Calculations on TaScCa2O6 (space group Fm-3m, cubic) with GGA-PBEsol yield a frequency of the highest optical mode at Γ in the computed cell of 906.5 cm^-1. Calculations on AuGeAs2 (space group C2/m, monoclinic) (at a pressure of 20 GPa) with r²SCAN (remark: without LO-TO splitting) yield a highest-frequency Γ mode without LO–TO splitting of 237 cm^-1. Calculations on PdLaP (space group P-6m2, hexagonal) with TPSS yield a mean atomic volume of 21.0 A^3/atom. Calculations on L12 SnNi3 (space group Pm-3m, cubic) with HSE yield a DOS within ~0.2 eV of EF of 0.427 states/eV per atom and an average band velocity magnitude at EF of 2.330 10⁵ m/s. Calculations on Ga4In2PSb5 (space group P3m1, trigonal) with SevenNet-l3i5+D3(BJ) (machine-learned potential) (remark: without LO-TO splitting) yield a highest-frequency Γ mode without LO–TO splitting of 339 cm^-1. Calculations on ZnSr2Mg (space group Fm-3m, cubic) (with the lattice vectors of MgLa2Zn) with r²SCAN yield an electron-phonon resistivity at 300 K of 29.2 μΩ·cm. With r²SCAN, we obtain for Fe3Ge (space group Fm-3m, cubic) (biaxial ε∥ = +3%, (110) plane) a lowest Γ-point phonon frequency excluding acoustic modes (imaginary reported as negative) of 160.9 cm^-1. With r2SCAN+rVV10, we obtain for InNi2AgSb (space group P3m1, trigonal) (with the lattice vectors of CoNi2InSb) a DOS within ~0.2 eV of EF of 0.311 states/eV per atom. With GGA-PBEsol, we obtain for Ga3Co2Nb3 (space group P-62m, hexagonal) an elastic tensor component C13 of 149.8 GPa, an elastic tensor component C33 of 226.1 GPa, an elastic tensor component C44 of 102.8 GPa, a highest spin magnetic moment among all atomic sites of 0.617 μ_B, a Poisson's ratio νH in the Hill approximation of 0.312 and a longitudinal acoustic velocity (polycrystalline average) of 5.693 km/s. With SCAN, we obtain for Zr2Se (space group P-3m1, trigonal) (with the lattice vectors of Zr2S) a DOS within ~0.2 eV of EF of 0.334 states/eV per atom and an average band velocity magnitude at EF of 3.226 10⁵ m/s. Calculations on SrPdP (space group P63/mmc) with PET-OMAD-S (machine-learned potential) yield a Hill-averaged shear modulus GH of 34.03 GPa, an aggregate Young's modulus Y (VRH) of 89.01 GPa, an elastic tensor component C11 of 151.1 GPa, an elastic tensor component C12 of 89.99 GPa, an elastic tensor component C13 of 37.51 GPa and an elastic tensor component C33 of 99.89 GPa. With PET-MAD-S 1.6 (machine-learned potential), we obtain for SnInI3 (space group C2/m, monoclinic) a Hill-averaged shear modulus GH of 5.79 GPa, an aggregate Young's modulus Y (VRH) of 14.54 GPa, a Poisson's ratio νH in the Hill approximation of 0.256, a longitudinal acoustic velocity (polycrystalline average) of 1.905 km/s, a polycrystalline shear wave velocity of 1.092 km/s and a Debye temperature ΘD from the average sound velocity of 103.9 K. With HSE06+D3(BJ), we obtain for SnNbS2Se2 (space group P-6m2, hexagonal) a mean atomic volume of 20.6 A^3/atom. With HSE, we obtain for Ga3ZnCa (space group I-4m2, tetragonal) a mean atomic volume of 19.6 A^3/atom. With r²SCAN, we obtain for PdAg (space group P4/nmm, tetragonal) (superlattice with 2/2 periodicity) a basal-plane resistivity due to electron-phonon scattering at 300 K of 3.754 μΩ·cm, a phonon-limited resistivity along the c axis at 300 K of 3.877 μΩ·cm, a dimensionless electron–phonon coupling λel-ph of 0.141 and a mean free path le of conduction electrons at 300 K of 29.82 nm. Calculations on AlIrTaLi (space group F-43m, cubic) with PBEsol+D3(BJ)-ATM (remark: doubtful) yield a static dielectric constant ε0 of 32.3. Calculations on VNa2KO4 (space group I-42m, tetragonal) with GGA-PBEsol yield an elastic tensor component C33 of 41.20 GPa, an elastic tensor component C44 of 21.99 GPa, a Poisson's ratio νH in the Hill approximation of 0.312, a longitudinal acoustic velocity (polycrystalline average) of 4.984 km/s, a polycrystalline shear wave velocity of 2.603 km/s and a Debye temperature ΘD from the average sound velocity of 351.5 K. In the lab, NaHS (R-3m) shows a density of 1.79 g/cm³ (298 K). Calculations on NaHS (space group I4mm, tetragonal) with r²SCAN yield a mass per unit volume of 1.665 g/cm³, an average distance from each atom to its closest neighbor of 1.732 Å, a unit cell dimension a of 4.034 Å, a c-axis lattice parameter of 6.868 Å and a mean distance d_avg of the 10 nearest atoms from the Na site of 2.905 Å. With HSE, we obtain for Al2In3SbS6 (space group C2/m, monoclinic) an enthalpy of formation of -0.60 eV atom⁻¹. With PET-OMAD-S (machine-learned potential), we obtain for Al3GaN4 (space group Cm, monoclinic) (biaxial ε∥ = -0.5%, (001) plane) a strain energy per atom of 0.605 meV atom⁻¹ and a mean in-plane stress σ∥ (positive = tensile) of -1.831 GPa. Calculations on Sc2InAlN4 (space group P3m1) with GGA-PBEsol yield a static dielectric constant ε0 of 12.6. With SCAN, we obtain for Hf2N (space group P-3m1, trigonal) a DOS within ~0.2 eV of EF of 0.706 states/eV per atom and an average band velocity magnitude at EF of 3.363 10⁵ m/s. Calculations on NbTiC2 (space group P-6m2, hexagonal) with PET-OMAD-S (machine-learned potential) yield a bulk elastic modulus of 212 GPa. With HSEsol, we obtain for BiCuAg (space group I4mm, tetragonal) a mean atomic volume of 19.3 A^3/atom.